Relaxed structures from a DFT study of Na on Ga's site in GaN (P63mc)

They can include metastable forms, forms that only their symmetry keeps from distorting, and reference structures, such as a clean host or a free molecule. Many lattices were held, and may come from another functional. Learned potentials proposed many of the starting structures, and made any amorphous part.

A supercell with the defect (35 Ga, 36 N and 1 Na atoms, charge -2), relaxed in r2SCAN:
72
Lattice="-7.9599 2.7574 5.1846 7.9599 -2.7574 5.1846 4.7759 8.2721 5.1846" pbc="T T T"
N 0.004 1.846 1.955
Ga -1.586 0.921 2.593
Ga 1.595 0.901 2.602
N 6.371 -1.837 4.544
N -1.538 0.924 4.54
N 4.781 0.918 4.537
N 3.165 3.639 4.55
N -0.002 3.687 4.544
N 1.602 0.936 4.575
N -3.174 3.674 4.552
Ga 4.788 -0.922 5.183
Ga -3.169 1.812 5.174
Ga 0.018 1.846 5.188
Ga 3.189 1.826 5.191
Ga 6.354 1.858 5.188
Ga -1.595 4.6 5.184
Ga 1.597 4.597 5.181
Ga 4.748 4.614 5.176
Ga 3.172 7.337 5.176
N 4.795 -0.907 7.122
N -3.179 1.837 7.14
N -0.011 1.849 7.127
N 3.206 1.839 7.128
N 6.368 1.845 7.143
N -4.773 4.599 7.14
N -1.591 4.597 7.138
N 1.593 4.587 7.138
N 4.768 4.598 7.139
N 7.961 4.591 7.139
N -0.008 7.331 7.127
N 3.171 7.353 7.143
N 6.367 7.353 7.349
Ga -1.589 0.92 7.777
Ga 1.595 0.935 7.792
Ga 4.778 0.916 7.786
Ga 7.962 0.92 7.776
Ga -3.188 3.673 7.767
Ga -0.001 3.674 7.79
Ga 3.189 3.67 7.786
Ga 6.364 3.69 7.769
Ga 9.553 3.681 7.782
Ga -4.768 6.43 7.788
Ga -1.596 6.438 7.787
Ga 1.587 6.432 7.786
Ga 4.788 6.448 7.788
Ga 7.945 6.443 7.785
Ga 0.02 9.182 7.787
N -3.396 9.082 9.647
N 0.215 9.069 9.647
N 1.593 1.151 9.652
N -0.029 3.714 9.738
N 3.212 3.695 9.732
N 6.356 3.678 9.722
N 9.504 3.674 9.731
N -1.604 6.444 9.737
N 1.607 6.387 9.733
N 4.762 6.431 9.761
N 7.98 6.424 9.761
Na -1.588 10.101 10.33
Ga 0.015 1.848 10.359
Ga 3.173 1.842 10.361
Ga 1.601 4.57 10.368
Ga 4.776 4.605 10.374
Ga 7.943 4.591 10.373
Ga 0.019 7.355 10.358
Ga 3.172 7.356 10.36
Ga 6.368 7.354 10.355
N 1.598 4.592 12.326
N 4.778 4.58 12.312
N 3.165 7.365 12.302
N 6.369 7.352 12.328
Ga 4.757 6.43 12.971

A supercell with the defect (35 Ga, 36 N and 1 Na atoms, charge -2), relaxed in HSE06:
72
Lattice="-7.9599 2.7574 5.1846 7.9599 -2.7574 5.1846 4.7759 8.2721 5.1846" pbc="T T T"
N 0.004 1.846 1.955
Ga -1.585 0.92 2.592
Ga 1.595 0.901 2.605
N 6.371 -1.837 4.545
N -1.537 0.923 4.541
N 4.78 0.918 4.537
N 3.163 3.638 4.549
N -0.003 3.686 4.544
N 1.602 0.937 4.579
N -3.175 3.674 4.552
Ga 4.789 -0.922 5.183
Ga -3.169 1.81 5.171
Ga 0.017 1.846 5.188
Ga 3.189 1.826 5.19
Ga 6.355 1.858 5.186
Ga -1.596 4.599 5.183
Ga 1.596 4.596 5.179
Ga 4.747 4.613 5.173
Ga 3.171 7.335 5.173
N 4.796 -0.907 7.122
N -3.18 1.837 7.14
N -0.012 1.85 7.127
N 3.207 1.84 7.128
N 6.369 1.845 7.143
N -4.773 4.598 7.14
N -1.592 4.596 7.138
N 1.593 4.587 7.138
N 4.768 4.598 7.14
N 7.96 4.591 7.139
N -0.008 7.329 7.127
N 3.172 7.352 7.143
N 6.367 7.352 7.365
Ga -1.59 0.92 7.776
Ga 1.595 0.937 7.791
Ga 4.779 0.916 7.784
Ga 7.962 0.919 7.774
Ga -3.188 3.672 7.766
Ga -0.001 3.674 7.788
Ga 3.19 3.671 7.784
Ga 6.364 3.69 7.768
Ga 9.552 3.68 7.781
Ga -4.769 6.429 7.786
Ga -1.596 6.438 7.785
Ga 1.588 6.432 7.785
Ga 4.788 6.448 7.791
Ga 7.944 6.443 7.788
Ga 0.021 9.181 7.786
N 1.593 1.159 9.649
N -3.401 9.079 9.645
N 0.219 9.067 9.644
N -0.029 3.717 9.737
N 3.212 3.698 9.732
N 6.356 3.678 9.723
N 9.503 3.672 9.731
N -1.604 6.444 9.737
N 1.609 6.387 9.732
N 4.762 6.43 9.765
N 7.981 6.423 9.765
Na -1.588 10.104 10.338
Ga 3.172 1.845 10.358
Ga 0.016 1.851 10.357
Ga 1.601 4.572 10.366
Ga 4.776 4.605 10.374
Ga 7.944 4.59 10.373
Ga 0.021 7.356 10.356
Ga 3.174 7.356 10.36
Ga 6.368 7.354 10.356
N 1.598 4.591 12.326
N 4.778 4.579 12.312
N 3.163 7.365 12.303
N 6.369 7.352 12.331
Ga 4.756 6.429 12.971

A supercell with the defect (35 Ga, 36 N and 1 Na atoms, charge -2), relaxed in PBEsol:
72
Lattice="-7.9599 2.7574 5.1846 7.9599 -2.7574 5.1846 4.7759 8.2721 5.1846" pbc="T T T"
N 0.004 1.846 1.955
Ga -1.586 0.921 2.594
Ga 1.595 0.902 2.604
N 6.372 -1.837 4.545
N -1.536 0.923 4.54
N 4.781 0.917 4.536
N 3.165 3.638 4.549
N -0.002 3.686 4.543
N 1.603 0.937 4.577
N -3.175 3.673 4.552
Ga 4.789 -0.922 5.183
Ga -3.167 1.81 5.173
Ga 0.018 1.846 5.189
Ga 3.19 1.825 5.191
Ga 6.354 1.859 5.187
Ga -1.596 4.599 5.184
Ga 1.597 4.596 5.18
Ga 4.747 4.613 5.175
Ga 3.169 7.336 5.175
N 4.796 -0.906 7.121
N -3.18 1.836 7.139
N -0.012 1.849 7.127
N 3.207 1.839 7.128
N 6.368 1.845 7.142
N -4.774 4.598 7.139
N -1.591 4.596 7.137
N 1.593 4.587 7.137
N 4.768 4.598 7.139
N 7.961 4.591 7.138
N -0.008 7.329 7.127
N 3.171 7.352 7.142
N 6.367 7.353 7.358
Ga -1.59 0.92 7.777
Ga 1.596 0.938 7.79
Ga 4.779 0.916 7.786
Ga 7.962 0.92 7.775
Ga -3.188 3.673 7.767
Ga 0 3.674 7.79
Ga 3.19 3.67 7.786
Ga 6.364 3.69 7.769
Ga 9.552 3.68 7.782
Ga -4.768 6.43 7.788
Ga -1.596 6.438 7.787
Ga 1.587 6.432 7.786
Ga 4.787 6.448 7.79
Ga 7.945 6.443 7.788
Ga 0.022 9.18 7.785
N 1.593 1.159 9.649
N -3.402 9.08 9.645
N 0.221 9.065 9.644
N -0.03 3.716 9.738
N 3.214 3.696 9.731
N 6.355 3.678 9.721
N 9.503 3.673 9.731
N -1.605 6.446 9.737
N 1.608 6.385 9.732
N 4.761 6.432 9.763
N 7.981 6.423 9.763
Na -1.587 10.104 10.334
Ga 3.173 1.844 10.36
Ga 0.014 1.85 10.359
Ga 1.602 4.569 10.367
Ga 4.775 4.605 10.374
Ga 7.942 4.589 10.373
Ga 0.02 7.353 10.358
Ga 3.172 7.356 10.361
Ga 6.368 7.354 10.356
N 1.598 4.591 12.326
N 4.778 4.579 12.312
N 3.163 7.366 12.302
N 6.369 7.352 12.329
Ga 4.756 6.43 12.97

A supercell with the defect (35 Ga, 36 N and 1 Na atoms, charge -2), relaxed in RPBE:
72
Lattice="-7.9599 2.7574 5.1846 7.9599 -2.7574 5.1846 4.7759 8.2721 5.1846" pbc="T T T"
N 0.003 1.845 1.955
Ga -1.587 0.921 2.594
Ga 1.595 0.901 2.6
N 6.372 -1.838 4.545
N -1.538 0.925 4.541
N 4.781 0.917 4.536
N -0.002 3.687 4.544
N 1.603 0.937 4.574
N 3.166 3.639 4.551
N -3.175 3.672 4.554
Ga 4.789 -0.922 5.182
Ga -3.17 1.811 5.174
Ga 0.019 1.847 5.188
Ga 3.19 1.825 5.191
Ga 6.353 1.859 5.189
Ga -1.596 4.6 5.185
Ga 1.598 4.597 5.18
Ga 4.749 4.616 5.176
Ga 3.172 7.337 5.176
N 4.794 -0.906 7.121
N -3.18 1.836 7.14
N -0.011 1.848 7.127
N 3.206 1.838 7.128
N 6.368 1.845 7.143
N -4.773 4.599 7.139
N -1.59 4.597 7.139
N 1.593 4.587 7.138
N 4.767 4.599 7.139
N 7.961 4.591 7.138
N -0.009 7.331 7.127
N 3.17 7.353 7.142
N 6.367 7.353 7.341
Ga -1.589 0.92 7.777
Ga 1.595 0.934 7.792
Ga 4.779 0.916 7.787
Ga 7.963 0.92 7.775
Ga -3.187 3.673 7.767
Ga 0 3.673 7.791
Ga 3.189 3.669 7.786
Ga 6.364 3.691 7.769
Ga 9.554 3.68 7.782
Ga -4.767 6.431 7.788
Ga -1.596 6.438 7.788
Ga 1.587 6.432 7.787
Ga 4.788 6.449 7.786
Ga 7.944 6.444 7.784
Ga 0.019 9.182 7.787
N -3.389 9.088 9.65
N 0.209 9.072 9.649
N 1.592 1.144 9.655
N -0.03 3.714 9.74
N 3.213 3.694 9.732
N 6.355 3.678 9.721
N 9.504 3.674 9.731
N -1.605 6.446 9.738
N 1.606 6.385 9.733
N 4.761 6.432 9.76
N 7.981 6.424 9.761
Na -1.587 10.103 10.334
Ga 0.015 1.846 10.36
Ga 3.172 1.84 10.361
Ga 1.601 4.567 10.368
Ga 4.776 4.606 10.374
Ga 7.942 4.591 10.373
Ga 0.018 7.356 10.359
Ga 3.17 7.356 10.359
Ga 6.368 7.355 10.354
N 1.599 4.591 12.327
N 4.779 4.581 12.312
N 3.165 7.366 12.302
N 6.369 7.352 12.327
Ga 4.758 6.432 12.971
